Computed values

1. Pd2Cu (space group I4/mmm), on the lattice of Au2Cu: GGA-PBEsol ρλ figure of merit for basal-plane transport 7.099 10⁻¹⁶ Ω m², bulk resistivity × MFP, c direction 8.908 10⁻¹⁶ Ω m²
2. Zn2PdNi (space group #123): HISS elastic stiffness constant C44 103.1 GPa, Poisson's ratio from the Hill-averaged bulk and shear moduli 0.291, vL (polycrystal) 5.175 km s⁻¹, transverse sound velocity vt of the polycrystalline aggregate 2.809 km s⁻¹, Debye temperature from elastic constants 397.4 K